DFT results

Calculations on the band of the Ge-H stretch of GeH bonded to three Si (one mode per cell) at the reacting site after the step H* + H* → H2(g) (with one atom from each of two neighbouring top atoms that aren't dimerised (SiH-H and GeH-H); each site atom also has an outer H) on hydrogen-terminated Si(001) 2×1 surface (2.4 nm² surface cell) with PBEsol (remark: not checked against measurements; the product may have lower forms) yield an infrared intensity (per cell, field normal to the surface) of 20 km/mol.